- monoclinic YAu₃O₆ [#12]: r²SCAN average Y-site bond length (6 nearest neighbors) 2.324 Å
- monoclinic Mg₃Y₂LuN₃O₃ [#12]: r²SCAN average Y-site bond length (6 nearest neighbors) 2.325 Å
- monoclinic Na₂LaYSe₄ [#10]: GGA-PBEsol average Y-site bond length (6 nearest neighbors) 2.870 Å
- monoclinic Ga₂Y₃N₅ [#12]: HSE average Y-site bond length (6 nearest neighbors) 2.393 Å
- monoclinic Ag₂YGaGeO₆ [#5]: r²SCAN average Y-site bond length (6 nearest neighbors) 2.249 Å
- Y3GeS2 [C2/c]: r²SCAN average Y-site bond length (6 nearest neighbors) 2.832 Å
- monoclinic YAlN₂ [#12]: GGA-PBEsol average Y-site bond length (6 nearest neighbors) 2.338 Å